First-principles data

Formula  Space group  Theory  Remark  Result  observed
PdBaCl₄  Pbcn  HSE06  -  computed least direct gap 2.91 eV; computed band gap with spin-orbit coupling 2.87 eV  -
IrMnPbO₆  P3̄1c  HSE06  -  computed least direct gap 0.73 eV  -
CdTe  Pmmn  HSE06  -  computed least direct gap 1.69 eV; computed band gap with spin-orbit coupling 1.40 eV; computed least direct gap with spin-orbit coupling 1.40 eV  CdTe (F-43m): band gap = 1.47 eV (300 K); CdTe (zinc blende, F-43m): band gap = 1.5 eV
YLa₂Cs₃Se₆  C2/m  r²SCAN+rVV10  -  computed least direct gap 2.59 eV  -
C9H11N3O2  Cc  HSE06  -  computed least direct gap 3.89 eV; computed band gap with spin-orbit coupling 3.84 eV  -
IrK₂CsO₄  I4/mmm  HSE06  -  computed least direct gap 1.72 eV  -
NaDy(SO4)2·H2O  P3121  HSE06  4f levels left out  computed least direct gap 7.87 eV  -
VFeFrF₆  Imma  HSE06  -  computed least direct gap 2.36 eV; computed band gap with spin-orbit coupling 2.36 eV  -